In3Ga2NSb4 [R3m, no. 160] was studied in DFT (PBE), where its calculated E_gap equals 0.00 eV.

Within GFN1-xTB (tight binding), In3GaN4 [Pm, no. 6] is found to have a total energy with respect to the Cm configuration with 42% unlike-atom pairs of -4.079 meV atom⁻¹.